DFT results

Task: estimate the PBE+D3(BJ) result for orthorhombic Mo2 Nb1 Se8 W1 [Imm2] (+1.5% biaxial strain parallel to (010), zero out-of-plane strain).
Answer: mean distance to the nearest neighbour 2.548 Å, shortest distance from Se to its first shell of neighbours 2.539 Å and longest distance from Se to its first shell of neighbours 2.597 Å

Q: What does PBE+D3(BJ) give for Al2SeS [P-6m2]?
A: The electron effective mass is 0.51 m_e.

Q: What does PBEsol give for a two-dimensional structure of ordered W<sub>0.5</sub>Mo<sub>0.5</sub>Te<sub>2</sub>?
A: The density of states within about 0.2 eV of the Fermi level is 0.178 states/eV per atom.

Q: What does r2SCAN give for monoclinic Ge2 Ir1 Ni3 Si2 [Pm]?
A: The density of states within about 0.2 eV of the Fermi level is 0.263 states/eV per atom.